Calculated properties

We ran r2SCAN meta-GGA on F18GeSn2Sr3 in Immm and found that its m_e* is 0.75 m₀.
When Li2AgAsSe2S2 in Fmm2 is calculated with MVS, the m_e* is 0.57 m₀.
We ran r2SCAN meta-GGA on CaZnAs (calcium zinc arsenide) in C2/m and found that its m_e* is 0.38 m₀.
When Br6Ge2Pb in C2/m is calculated with mBEEF, the m_e* is 0.47 m₀.
We ran LAK on Cs2BaI4 (cesium barium iodide) in C2/m and found that its m_e* is 0.64 m₀.
When Al4AsInN4 in I-4 is calculated with r2SCAN meta-GGA, the m_e* is 0.23 m₀.
We ran r2SCAN meta-GGA on Pb8S5Se3 in P2/m (remark: doubtful) and found that its m_e* is 0.17 m₀.
We ran GGA-PBEsol on Cs2AuP (cesium gold phosphide) in Cmcm and found that its m_e* is 0.37 m₀.
When AlC3In2N3Si3 in P31m is calculated with HSE06 hybrid DFT, the m_e* is 0.30 m₀.
When a nanosheet of ClHgTe in P-1 (thickness of 3 layers) is calculated with r²SCAN+D3(BJ)+SOC, the m_e* is 0.22 m₀.
We ran r²SCAN+D4 on CdLi2S4Si in I-4 and found that its m_e* is 0.39 m₀.
When Ag2As4La4OS in Cm is calculated with BEEF-vdW, the m_e* is 0.54 m₀.
When Br2HfS2 in C2/m is calculated with HSE12 (remark: doubtful), the m_e* is 2.12 m₀.
When a nanosheet of SSeSn in P63mc (thickness of 3 layers) is calculated with r²SCAN+D3(BJ), the m_e* is 0.33 m₀.
When KIn2F7 in Cmmm is calculated with r2SCAN meta-GGA, the m_e* is 0.49 m₀.
When Rb2Se5 (rubidium selenide) in C2/m is calculated with DFT-LDA, the m_e* is 0.61 m₀.